Within r2SCAN+rVV10//rev-vdW-DF2, adsorbed cyclo[CCCHCHCH] on the Al-terminated Ni2Al3(10-11) surface (remark: the same calculation in rev-vdW-DF2 missed its lab check) is found to have a formation energy ΔE_f with respect to gaseous CH4 and H2 of 5.46 eV.
Within HSE06, the V_O+H complex in a-InTiO with In:Ti = 5:1 (mean over 3 sites with 3 In around the site, Fermi level at the conduction band minimum, against ½O2 and ½H2) (remark: a learned potential made the glass; not checked against measurements; single trapped electrons weren't searched, and may be lower in hybrids) is found to have a defect formation energy, q = +1 of 2.93 eV.
one added water molecule (whole or as two hydroxyls) in amorphous In-Ga-Zn oxide (In:Ga:Zn = 2:1:2) (at a site beside a void where it rests at charge 0 as two hydroxyls, with O bonded to Ga at 1.85 Å, Zn at 1.97 Å, and O bonded to Zn at 2.01 Å, In at 2.13 Å, Fermi level at the conduction band minimum, against water vapour) was studied in HISS (remark: a learned potential made the glass; not checked against measurements, and a related check on crystals missed; without dispersion; one site in one model), where its defect formation energy, q = 0 equals -0.91 eV.
Within r2SCAN+rVV10//rev-vdW-DF2, CH2CH2OH adsorbed on Mo(110) precovered with 3.6 PF3 per nm² (1.12 nm² cell) (remark: the same calculation in rev-vdW-DF2 missed its lab check on clean surfaces) is found to have a formation energy E_f with respect to gaseous CH4, H2O and H2 of 0.65 eV and a change in adsorption energy relative to the clean surface (positive = weaker binding) of -0.26 eV.
Within r2SCAN+rVV10//rev-vdW-DF2, atomic Si adsorbed on Si-terminated NiSi2(111) precovered with 5.2 CH3 per nm² (1.15 nm² cell) (remark: the same calculation in rev-vdW-DF2 missed its lab check on clean surfaces) is found to have a formation energy ΔE_f with respect to gaseous SiH4 and H2 of 0.12 eV and a change in adsorption energy relative to the clean surface (positive = weaker binding) of 0.10 eV.
C on Hf's site near the interface of amorphous HfO2 on amorphous InGaZn4O7 (1.2 Å into the amorphous HfO2 from interface 1, at a site bonded to 5 O, Fermi level at the VBM of amorphous InGaZn4O7, against graphite and hcp Hf) was studied in r2SCAN (remark: one site in one model; not checked against measurements), where its formation energy (q = 0) equals 7.18 eV.
Within HISS, O_i near the Al2O3/GaN(0001) interface (0.2 Å into the amorphous Al2O3 from interface 2, the N face, (000-1), of GaN against Al2O3, bonded to 3 Al at charge 0, bonded to 4 Al at charge -2, Fermi level at the VBM of GaN, against O2 molecules) (remark: one site in one model; its depth differs with its charge; not checked against measurements) is found to have a formation energy (q = -2) of 4.51 eV.
Within r2SCAN, oxygen interstitial close to the amorphous Al2O3/amorphous InGaZn4O7 interface (5.1 Å into the amorphous Al2O3 from interface 1, bonded to 3 Al at charge 0, bonded to 3 Al at charge -2, Fermi level at the VBM of amorphous InGaZn4O7, against O2 molecules) (remark: one site in one model; not converged with the cell's size; not checked against measurements) is found to have a formation energy (q = -2) of 3.14 eV.
Within HSE06, a Si-site vacancy close to the SiO2/Si0.75Ge0.25(001) interface with relaxed Si0.75Ge0.25 (3.8 Å inside Si0.75Ge0.25 measured from interface 1, 1 Ge + 3 Si first neighbours, Fermi energy at the top of the Si0.75Ge0.25 valence band, μ_Si referenced to Si) (remark: one site in one model; includes a wider rearrangement of the stack; the defect moves or rebonds away from this site; not checked against measurements) is found to have a formation energy (q = 0) of 2.10 eV.
Ir(cyclo[CH2CHCHCHCHCH])(ads) on iridium (100) was studied in RPBE//rev-vdW-DF2 (remark: the same calculation in rev-vdW-DF2 missed its lab check), where its E_f [reference phases: Ir(s), CH4(g), H2(g)] equals 6.33 eV.
Within r2SCAN+rVV10//rev-vdW-DF2, atomic H adsorbed on Si-terminated Mo3Si(110) precovered with 8.9 Si per nm² (1.35 nm² cell) (remark: the same calculation in rev-vdW-DF2 missed its lab check on clean surfaces) is found to have a reaction energy of formation from gaseous H2 of -0.56 eV and a change in adsorption energy relative to the clean surface (positive = weaker binding) of -0.42 eV.
Within HSE06, O-vacancy defect in an a-In-Sn-O film composition of In:Sn = 1:1 (atomic) (site average, E_F at the conduction-band edge, referenced to ½O2) (remark: a learned potential made the glass; not checked against measurements) is found to have a defect formation energy, q = +2 of 2.15 eV.
Within HISS, an O vacancy near the interface of nitrided SiO2 on 4H-SiC(11-20) (3.4 Å into the amorphous SiO2 from interface 1, at a site bonded to 2 Si, Fermi level at the VBM of 4H-SiC, against O2 molecules) (remark: one site in one model; not checked against measurements) is found to have a formation energy (q = +2) of 6.16 eV, a formation energy (q = +1) of 6.69 eV and a formation energy (q = 0) of 6.06 eV.
H_i at the Si3N4/GaN interface for both polarities of GaN (2.5 Å into the GaN from interface 2, the N face, (000-1), of GaN against Si3N4, bonded to 1 N at charge +1, bonded to 2 Ga at charge -1, Fermi level at the VBM of GaN, against H2 molecules) was studied in HSE06 (remark: one site in one model; not checked against measurements), where its formation energy (q = +1) equals -1.70 eV and its formation energy (q = -1) equals 4.47 eV.
Within DD-PBE0, O_i defect in amorphous Ga-Zn oxide, cation ratio Ga:Zn = 1:5 (at a site where it rests at charge 0 as a peroxide ion, with O bonded to Ga at 1.93 Å, Zn at 2.03 Å, Zn at 2.18 Å, and O bonded to Zn at 2.07 Å, Ga at 2.25 Å, Fermi level at the conduction band minimum, against ½O2) (remark: a learned potential made the glass; not checked against measurements, and a related check on crystals missed; a single hole may be bound too weakly; one site in one model; includes a lasting rearrangement of the glass) is found to have a defect formation energy, q = -1 of -0.39 eV.
Within HISS, a Si monovacancy near the interface between Si2N2O and Si(001) (at a depth of 9.0 Å in the Si from interface 2, site bound to 4 Si, Fermi energy at the Si valence band edge, Si as reference state) (remark: one site in one model; the defect moves or rebonds away from this site; not checked against measurements) is found to have a formation energy (q = -1) of 5.48 eV and a formation energy (q = -2) of 6.77 eV.
Within RPBE//rev-vdW-DF2, SiH3SiH2 adsorbed on Si-terminated CoSi2(111) precovered with 3.4 (EtCp) per nm² (1.49 nm² cell) (remark: the same calculation in rev-vdW-DF2 missed its lab check on clean surfaces; the layer has a lower arrangement that the search missed) is found to have a formation energy ΔE_f with respect to gaseous SiH4 and H2 of 0.56 eV.
Within optB88-vdW//rev-vdW-DF2, adsorbed H atom on IrSi(011) (setting b < a < c) with Si termination and a precoverage of 4.4 PF3 per nm² (surface cell area 1.57 nm²) (remark: the same calculation in rev-vdW-DF2 missed its lab check on clean surfaces) is found to have a reaction energy of formation from gaseous H2 of -0.29 eV and a change in adsorption energy relative to the clean surface (positive = weaker binding) of 0.00 eV.
Within HSE06, O_i defect in amorphous Ga-Zn oxide, cation ratio Ga:Zn = 5:1 (site adopting a peroxide structure at charge 0, where one O sits 2.00 Å from Ga and 2.32 Å from Zn, and the other 1.89 and 1.93 Å from two Ga, electron chemical potential at the CBM, energies relative to ½O2) (remark: a learned potential made the glass; not checked against measurements, and a related check on crystals missed; a single hole may be bound too weakly; one site in one model) is found to have a defect formation energy, q = -1 of -0.50 eV.
Within r2SCAN, the arsenic vacancy (V_As) close to the interface of indium-terminated InAs(001) with HfO2 (8.1 Å into the InAs from interface 1, the upper cation-terminated (001) face of InAs against HfO2, at a site bonded to 4 In, Fermi level at the VBM of InAs, against grey As) (remark: one site in one model; includes a wider rearrangement of the stack; not converged with the cell's size; not checked against measurements) is found to have a formation energy (q = -3) of 4.91 eV.
Al(CH3CH(CH2)CH3) adsorbed on Al/Cu-terminated θ-CuAl2(101) was studied in RPBE//rev-vdW-DF2 (remark: the same calculation in rev-vdW-DF2 missed its lab check), where its E_f [reference phases: Al(s), CH4(g), H2(g)] equals 2.92 eV.
Within HISS, interstitial O in amorphous In-Ga-Zn-O with an In:Ga:Zn atomic ratio of 1:2:1 (at a site where it rests at charge 0 as a peroxide ion, with O bonded to Ga at 1.87 Å, Zn at 2.22 Å, and O bonded to Zn at 1.96 Å, In at 2.15 Å, Fermi level at the conduction band minimum, against ½O2) (remark: a learned potential made the glass; not checked against measurements, and a related check on crystals missed; a single hole may be bound too weakly; one site in one model; includes a lasting rearrangement of the glass) is found to have a defect formation energy, q = -1 of -0.30 eV.
Within HSE06, H_i defect in amorphous In-Si oxide, cation ratio In:Si = 5:1 (site average, E_F at the conduction-band edge, referenced to ½H2) (remark: a learned potential made the glass; not checked against measurements) is found to have a defect formation energy, q = +1 of -1.00 eV and a defect formation energy for q = -1, with only the hydride counted at q = -1 of 1.20 eV.
Al(CH3)2 on Al-terminated Al3Ta(110) with 5.7 I atoms per nm² preadsorbed (surface cell area 1.4 nm²) was studied in r2SCAN+rVV10//rev-vdW-DF2 (remark: the same calculation in rev-vdW-DF2 missed its lab check on clean surfaces; an adsorbed state may be short-lived), where its E_f [reference phases: Al(s), CH4(g), H2(g)] equals 0.43 eV.
an O vacancy near the interface of Hf0.5Zr0.5O2/SiO2 on Si(001) (0.6 Å into the amorphous SiO2 from interface 2, the first interface of SiO2 with Hf0.5Zr0.5O2, at a site bonded to 2 Si, Fermi level at the VBM of Si, against O2 molecules) was studied in HISS (remark: one site in one model; not checked against measurements), where its formation energy (q = 0) equals 5.57 eV.
Ni(CH2CHCH2)Cp adsorbed on Al/Ni-terminated NiAl(110) precovered with 10.7 H per nm² (0.94 nm² cell) was studied in optB88-vdW//rev-vdW-DF2 (remark: the same calculation in rev-vdW-DF2 missed its lab check on clean surfaces), where its formation energy with respect to gas-phase allyl(cyclopentadienyl)nickel equals -0.67 eV and its change in adsorption energy relative to the clean surface (positive = weaker binding) equals 0.02 eV.
Within rev-vdW-DF2, SiH3SiH2 adsorbed on Rh(211) precovered with 1.7 hfac per nm² (1.78 nm² cell, hfac: hexafluoroacetylacetonate) (remark: this method missed its lab check on clean surfaces; the layer rearranges into a higher form than its reference, and a lower one may exist; an adsorbate has partly split; an adsorbed state may be short-lived; the layer has a lower arrangement that the search missed; the search may have missed a lower arrangement of the layer) is found to have a formation energy ΔE_f with respect to gaseous SiH4 and H2 of -2.73 eV.
interstitial O in amorphous In-Ga-Zn oxide (In:Ga:Zn = 3:1:1) (at a site where it rests at charge 0 as a peroxide ion, with O bonded to In at 2.26 Å, In at 2.29 Å, In at 2.31 Å, and O bonded to In at 2.27 Å, In at 2.28 Å, Fermi level at the conduction band minimum, against ½O2) was studied in DD-PBE0 (remark: a learned potential made the glass; not checked against measurements, and a related check on crystals missed; one site in one model; includes a lasting rearrangement of the glass), where its defect formation energy, q = -2 equals -0.62 eV.
a missing O atom near the interface of SiO2 on a relaxed Si0.25Ge0.75(001) substrate (in a-SiO2, 2.9 Å from interface 2, site bonded to 2 Si, E_F at the Si0.25Ge0.75 VBM, referenced to molecular O2) was studied in r2SCAN (remark: one site in one model; not checked against measurements), where its formation energy (q = +2) equals 8.96 eV, its formation energy (q = +1) equals 8.37 eV and its formation energy (q = 0) equals 5.17 eV.
As on Ga's site near the interface of pseudomorphic In0.5Ga0.5As on InP(001) (5.2 Å into the In0.5Ga0.5As from interface 1, at a site bonded to 4 As, Fermi level at the VBM of In0.5Ga0.5As, against grey As and α-Ga) was studied in r2SCAN (remark: one site in one model; not checked against measurements), where its formation energy (q = +2) equals 1.97 eV, its formation energy (q = +1) equals 1.92 eV and its formation energy (q = 0) equals 2.17 eV.
Ni(CH3N(CH3)CH2CHN(CH3)CH3)Cl2 adsorbed on Ni/Si-terminated NiSi(010) (axes b < a < c) was studied in rev-vdW-DF2 (remark: this method missed its lab check; some starts fell apart, so it may be short-lived), where its formation energy relative to Ni(s), CH4(g), NH3(g), HCl(g) and H2(g) equals 2.45 eV.
Al(CH3O)Cl adsorbed on Al-terminated D023-ZrAl3(110) was studied in r2SCAN+rVV10//rev-vdW-DF2 (remark: the same calculation in rev-vdW-DF2 missed its lab check), where its formation energy relative to Al(s), CH4(g), H2O(g), HCl(g) and H2(g) equals -2.51 eV.